Calculated properties

DFT (PBE) run on cubic CeO2 finished: energy of formation = -3.43 eV/atom; vs experiment: formation enthalpy = -260.2 kcal/mol (fluorite, 298 K)
r²SCAN+rVV10 run on Tl2HfCl6 (Fm-3m) finished: bulk modulus = 23 GPa
optB86b-vdW run on YInBr4 (I4_1/a) finished: energy of formation = -1.42 eV/atom
r2SCAN meta-GGA run on BaZn2As2 (P-3m1) finished: energy of formation = -0.80 eV/atom